gaseous Ge(allyl)Cl3⁻, doublet, anion of: (allyl)trichlorogermane
functional: ωB97X-D3(BJ)
min. Ge-C distance (centre to ligand): 1.989 Å
longest Ge–C distance from the central atom to a ligand: 3.798 Å
min. Ge-Cl distance (centre to ligand): 2.231 Å
longest Ge–Cl distance from the central atom to a ligand: 2.390 Å
narrowest Cl–Ge–Cl angle: 101 deg
maximum bond angle θ(Cl-Ge-Cl): 153 deg

Si(111), with one H on each top Si atom, ordered monolayer of the alkene C14H12 (Si-H* + R-CH=CH2 → Si-CH2CH2R*, R = biphenyl-4-yl), 5.21 molecules per nm², 2 per cell
functional: optB88-vdW on rev-vdW-DF2 geometries
remark: not checked against measurements
ΔE_rxn per molecule (vs uncoated surface + gas, negative if favourable): -1.94 eV

aqueous-phase [Fe(C2H3N3)2(H2O)4]3+, octahedral, sextet, ligand bound by 2 ring N, protonated at ring N ×2; ligand, in any protonation state: 1,2,4-triazole
functional: B3LYP-D4/C-PCM with no outer waters
harmonic wavenumber of the highest-frequency mode: 3791 cm^-1

Cp ligand loss from Al(CH3CH(CH2)CH3)2(Cp)* to give Al(CH3CH(CH2)CH3)2* and adsorbed Cp on the Al/Sc-terminated (111) surface of Al3Sc
functional: optB88-vdW//rev-vdW-DF2
remark: the same calculation in rev-vdW-DF2 missed its lab check
activation energy (Ea) relative to the adsorbed reactant state: 0.06 eV
apparent activation barrier, referenced to the gas-phase reactant: -1.61 eV

cyclo[C(C(CH2)(CH3))CHCHC(CH3)CHCH] adsorbed on Ru(0001)
functional: optB88-vdW//rev-vdW-DF2
remark: the same calculation in rev-vdW-DF2 missed its lab check on binding energies
adsorption free energy in the harmonic approximation at 200 °C and 10 Pa: -2.12 eV
adsorption free energy in the harmonic approximation at 300 °C and 10 Pa: -1.79 eV
adsorption free energy in the harmonic approximation at 400 °C and 10 Pa: -1.46 eV

orthorhombic lanthanum telluride LaTe2 in Pma2, DFT-r2SCAN optimised structure, b0 < a0 < c0
functional: r²SCAN + Boltzmann transport with a constant relaxation time
remark: this method missed its lab check on Hall coefficients for a constant mean free path; without dispersion, so weakly bound layers or chains may lie too far apart; its Fermi surface is small, so slight doping could change this greatly; so anisotropic that a polycrystal's value can lie far from the mean
weak-field ordinary Hall coefficient at 295 K with the magnetic field along the a axis: -721 ×10⁻¹⁰ m³/C
ordinary Hall coefficient for B ∥ b and ωcτ ≪ 1 at 295 K (RH < 0 for electrons): -357 ×10⁻¹⁰ m³/C
RH (ordinary, B → 0, B ∥ c, T = 295 K, negative if electron-like): 95.4 ×10⁻¹⁰ m³/C
ordinary Hall effect (OHE) coefficient averaged over orientations at 295 K (weak field, negative for electrons): -328 ×10⁻¹⁰ m³/C

methylated amorphous SiO2 as a model for SiOCH, with 2.8 Si–CH3 nm⁻² and 1.4 OH nm⁻², reaction [C4H10O3P]* + Ru(tmm)(CO)3 → [C4H10O3P]Ru(tmm)(CO)2* + CO (Ru(tmm)(CO)3 = tricarbonyl(trimethylenemethane)ruthenium) at a full inhibitor layer of butylphosphonic acid (bound by BuPO3H2 + OH* → PC4H10O3* + H2O; 0.7 per nm²), simulation cell cross-section 1.45 nm²
functional: r²SCAN+rVV10
remark: an unconfirmed saddle; one patch of a glass that a learned potential made; the slab may have a lower form
net Bader charge of the reacting O atom at the TS: -1.51 e
net Bader charge of the reacting Ru atom at the TS: 0.90 e
net Bader charge of the reacting C atom at the TS: 1.06 e

gas-phase DEA channel RuH(PF3) + e⁻ → RuH⁻ + PF3
functional: B2GP-PLYP-D3(BJ)//ωB97X-D3(BJ)
remark: not checked against measurements
thermochemical threshold at 0 K: 1.73 eV

cubic indium phosphide InP in F-43m, Zr substituting for In at the (111) coherent twin boundary, rotational twin, charge state +1
functional: r²SCAN (VASP)
remark: not checked against measurements; uncertain by about 0.005 eV from the potential step across the fault
dopant segregation energy at the site closest to the fault plane, taken from the side of the polar fault with the lower dopant energy, negative values meaning segregation is favored: -0.043 eV

dissociative electron ionisation of an isolated GaCl2(NSi2H6) molecule into GaCl(NSi2H6)⁺, atomic chlorine and 2 outgoing electrons
functional: PBE0-D3(BJ)//ωB97X-D3(BJ)
remark: not checked against measurements
thermochemical threshold at 0 K: 11.53 eV

the reaction SiF3I* → SiF2I* + F* on Si-terminated IrSi(011) (axes b < a < c)
functional: r²SCAN+rVV10//rev-vdW-DF2
remark: not checked against measurements
reaction energy relative to isolated adsorbed species, without coadsorbate interactions: -1.81 eV

clean TiN(100) surface, reaction MoCl5 → MoCl4* + Cl* at a full inhibitor layer of trichloro(propyl)silane (bound by Si(nPr)Cl3 → SiC3H7Cl2* + Cl*; 1.7 per nm²), less one molecule per cell,, simulation cell cross-section 1.78 nm²
functional: r²SCAN+rVV10
remark: an unconfirmed saddle; its electronic state is in doubt
net Bader charge of the reacting Ti atom at the TS: 1.80 e
net Bader charge of the reacting Mo atom at the TS: 1.40 e
net Bader charge of the reacting Cl atom at the TS: -0.64 e

gas-phase dissociation AlMe3(py) → AlMe3 + pyridine, py: pyridine
functional: PBE0-D3(BJ)//ωB97X-D3(BJ)
remark: not checked against measurements
0 K bond dissociation energy: 1.10 eV

pair of neutral Kr and Rh atoms in vacuum, lowest-energy state found, separate α and β spatial orbitals
functional: scalar-relativistic r²SCAN
S² expectation value at an internuclear distance of 0.7 Å: 0.75
S² expectation value at an internuclear distance of 0.8 Å: 0.75
S² expectation value at an internuclear distance of 0.9 Å: 0.75
S² expectation value at an internuclear distance of 1 Å: 0.75
S² expectation value at an internuclear distance of 1.1 Å: 0.76
S² expectation value at an internuclear distance of 1.2 Å: 0.75

amorphous oxide of In and Ga in the atomic ratio 3:1, O atom (bonded to 1 In and 2 Ga; 3.18 Å from the defect) at an O vacancy holding one H (charge +1; as H on metal; the missing O was bonded to 3 In and 1 Ga; nearest metals In at 2.1 Å, In at 2.4 Å, In at 2.5 Å, Ga at 3.2 Å and Ga at 3.4 Å)
functional: LAK on r²SCAN geometries
remark: such values missed their lab check; a learned potential made the glass; includes a lasting rearrangement of the glass
¹⁷O quadrupole coupling constant (C_Q): 5.20 MHz

Cu(111) (clean surface), reaction Ru(chd)(CO)3 → Ru(CO)3* + chd* (Ru(chd)(CO)3 = tricarbonyl(1,3-cyclohexadiene)ruthenium), simulation cell cross-section 0.88 nm²
functional: rev-vdW-DF2//r²SCAN+rVV10
remark: r2SCAN+rVV10 missed its lab check on barriers; a lower path may exist; crowded by its periodic images
TS energy relative to separated reactants: -0.52 eV
largest on-path barrier, referenced to a local minimum along the path: 0.34 eV

orthorhombic nickel silicide NiSi in Pnma, substitutional Sb on the Ni site
functional: DFT (PBEsol)
remark: not checked against measurements
formation energy relative to the most stable Sb site in the extreme Ni-rich limit, where a native defect has zero formation energy: 4.67 eV
formation energy relative to the most stable Sb site in the extreme Si-rich limit, where a native defect has zero formation energy: 0.54 eV
formation energy relative to the most stable Sb site, at the midpoint of the chemical potential range: 2.61 eV

tetragonal hafnium cobalt silicide HfCo2Si2 in I4/mmm, r2SCAN-relaxed structure
functional: r²SCAN + Boltzmann transport with a constant mean free path
remark: not checked against measurements
[ρ(B) − ρ(0)]/ρ(0) (orbital, B ⊥ J, mean of three axes, Bλ = 100 T nm): 0.83 %
[ρ(B) − ρ(0)]/ρ(0) (orbital, B ⊥ J, mean of three axes, Bλ = 1000 T nm): 30 %
ordinary (orbital) longitudinal magnetoresistance averaged over three axes at a field–mean-free-path product of 100 T nm: 0.35 %
ordinary (orbital) longitudinal magnetoresistance averaged over three axes at a field–mean-free-path product of 1000 T nm: 8.8 %

the aqueous reaction HF + Si(SiH3)2(OSiH3)2 → SiF(SiH3)(OSiH3)2 + SiH4, undissociated molecules at 1 mol/L in pure water, no explicit solvent
functional: LC-ωPBE-D3(BJ)/SMD//B3LYP-D4
remark: checked against only a few measurements; the continuum hydrates HF too weakly
G(products) − G(reactants) at 25 °C: -147.2 kJ mol⁻¹

polar dissociation of an isolated InF(OH)2 molecule to In(OH)2⁺ and F⁻ by electron impact
functional: CCSD(T)//ωB97X-D3(BJ)
remark: not checked against measurements
thermochemical threshold at 0 K: 9.02 eV

a-In–Ga–Zn–O with cation ratio In:Ga:Zn = 2:2:1, O atom (bonded to 1 In and 2 Ga at 1.86 to 2.18 Å), defect-free, melt-quenched sample 6
functional: HSE06 on r²SCAN geometries
remark: such values missed their lab check; a learned potential made the glass; the sign means little, as η is near 1
¹⁷O quadrupole coupling constant (C_Q): 3.83 MHz

aqueous cleavage of the Si-N bond of SiF3-NHSiH3 (a cluster model of silicon nitride) by acetic acid, with 3 extra explicit water molecules and 1 M etchant, via an associative route
functional: ωB97M-V/C-PCM//B3LYP-D4
remark: this method missed its lab check
relative Gibbs energy of the pre-reactive complex (25 °C, separated reactants as zero): 27.3 kJ mol⁻¹
G_rel of the 1st intermediate (adduct, T = 25 °C, referenced to separated reactants): 19.3 kJ mol⁻¹
second-intermediate free energy referenced to the free reactants (adduct, 25 °C): 30.2 kJ mol⁻¹
Gibbs free energy change for forming the third intermediate (adduct) from the isolated reactants at 25 °C: -6.2 kJ mol⁻¹
Gibbs free energy of TS4 (Si–O bond formation) relative to the separated reactants at 25 °C: 14.6 kJ mol⁻¹
ΔG(INT4) vs. separated reactants (adduct, 25 °C): -1.5 kJ mol⁻¹

amorphous In-Ga-Zn oxide (In:Ga:Zn = 1:1:4), Zn atom (bonded to 4 O; 3.82 Å from the defect) at an O vacancy holding two H (charge 0; as two H on metals; the missing O was bonded to 4 Zn; nearest metals Zn at 1.9 Å, Zn at 2.0 Å, Zn at 2.1 Å, Zn at 2.1 Å and Zn at 3.7 Å)
functional: LAK on r²SCAN geometries
remark: such values missed their lab check; a learned potential made the glass; includes a lasting rearrangement of the glass
⁶⁷Zn quadrupole coupling constant (C_Q): 26.3 MHz

amorphous In-Zn oxide (In:Zn = 1:1), Zn atom (bonded to 4 O and 1 H; to 4 O without the defect; 1.86 Å from the defect) at an O vacancy holding two H (charge +2; as one H on metal and a hydroxyl; the missing O was bonded to 2 In and 1 Zn; nearest metals Zn at 1.9 Å, In at 2.0 Å, In at 2.3 Å, In at 3.2 Å and In at 3.4 Å)
functional: LAK on r²SCAN geometries
remark: such values missed their lab check; a learned potential made the glass
⁶⁷Zn quadrupole coupling constant (C_Q): 25.0 MHz

zincite (ZnO), substitutional As on the O site, charge 0, spin 1/2, about Cs symmetry, nucleus: Zn with 3 O at 1.95 to 1.97 Å and 1 As at 2.33 Å, 2.33 Å from the atom with the most spin
functional: HSE06 hybrid DFT
zinc-67 nuclear quadrupole coupling constant (NQCC): 11.9 MHz
ηQ: 0.50
integrated spin magnetization in the atom's Voronoi volume: 0.044 electrons
s contribution to the site's PAW-sphere spin magnetisation: 0.003 electrons
l = 1 component of the spin population in the atom's PAW sphere: 0.012 electrons
atomic d spin population ρd (PAW sphere): 0.013 electrons

beta-Ga2O3, C at an interstitial site, total magnetic moment 1 μB for q = +1 and 0 μB for q = 0, metastable configuration at q = +1
functional: DD-r²SCAN
remark: one charge is never the lowest (negative U); such values missed their lab check
vertical emission energy for radiative capture of an electron by the defect in charge state +1: 0.55 eV
vertical absorption energy for exciting an electron from the defect at charge 0 to the conduction band: 3.26 eV

gaseous ZnMe(CH2SiMe3)⁺, doublet, cation of: methyl(trimethylsilylmethyl)zinc
functional: ωB97X-D3(BJ)
min. Zn-C distance (centre to ligand): 1.937 Å
longest Zn–C distance from the central atom to a ligand: 2.081 Å
θ(C–Zn–C): 170 deg

a-InGaZnO4 (6.9 OH/nm²), inhibitor layer of butanethiol (bound by BuSH + OH* → C4H9S* + H2O), simulation cell cross-section 1.16 nm²
functional: HSE06-D3(BJ)//r²SCAN+rVV10
remark: r2SCAN+rVV10 missed its lab check on layers' densities and losses; one patch of a glass that a learned potential made; the slab has a lower form
reaction energy per molecule for raising the grafting density from 0 to 0.9 nm⁻²: -0.96 eV
reaction energy per molecule for raising the grafting density from 0.9 to 1.7 nm⁻²: -0.78 eV
reaction energy per molecule for raising the grafting density from 1.7 to 2.6 nm⁻²: -0.71 eV
reaction energy per molecule for raising the grafting density from 2.6 to 3.4 nm⁻²: -0.79 eV
reaction energy per molecule for raising the grafting density from 3.4 to 4.3 nm⁻²: -0.40 eV
reaction energy per molecule for raising the grafting density from 4.3 to 5.2 nm⁻²: -0.32 eV

pair of neutral Te and Ba atoms in vacuum, lowest-energy state found, separate α and β spatial orbitals
functional: scalar-relativistic ωB97M-V
remark: unlike r2SCAN's
number of spin-up minus spin-down electrons with the atoms 0.6 Å apart: 4

an O vacancy near the interface of amorphous Al2O3 on β-Ga2O3(-201), 4.4 Å into the amorphous Al2O3 from interface 2, at a site bonded to 3 Al
functional: r2SCAN meta-GGA
remark: one site in one model; a nearby site is lower; a lower state of another sort isn't counted; a lower structure may be missing; the same calculation in HSE06 missed its lab check
defect effective U parameter centered on charge state +1: 0.64 eV

a-Si3N4 surface bearing 4.3 NH2 groups and 4.3 NH groups per nm², ethanethiol adsorbed, simulation cell cross-section 1.16 nm²
functional: optB88-vdW//r²SCAN+rVV10
remark: not checked against measurements; one patch of a glass that a learned potential made; the slab has a lower form
molecular adsorption energy (negative if bound): -0.74 eV

N_O defect in a-In-Ga-Zn-O with a cation ratio of In:Ga:Zn = 10:1:1, on a fourfold-coordinated O site with In neighbors at 2.15, 2.15, 2.21 and 2.21 Å in the defect-free host
functional: HISS
remark: a learned potential made the glass; not checked against measurements, and a related check on crystals missed; a single hole may be bound too weakly; one site in one model
effective correlation energy U_eff: 0.05 eV